DFT results

[r2SCAN] ScTiC2 (space group R-3m): density = 4.28 g/cm³, energy above competing phases = 157 meV/atom, cohesive energy = 6.62 eV/atom, states at Fermi level = 0.44 per eV per atom
[r²SCAN+rVV10] orthorhombic rubidium monophosphide (space group P2_12_12_1), temperature: 300: lattice thermal conductivity in its best direction at 300 K by the Boltzmann equation in r2SCAN = 1.29 W/(m K), lattice thermal conductivity in its worst direction at 300 K by the Boltzmann equation in r2SCAN = 0.54 W/(m K), ratio of the best direction's lattice thermal conductivity to the worst's at 300 K by the Boltzmann equation in r2SCAN = 2.39, mean lattice thermal conductivity with one isotope of each element at 300 K by the Boltzmann equation in r2SCAN = 0.80 W/(m K), mean width of the phonons, as a share of their frequency, in r2SCAN with dispersion forces at 300 K = 3.3 %, share of the lattice thermal conductivity that is tunnelling between modes in r2SCAN with dispersion forces at 300 K = 15 %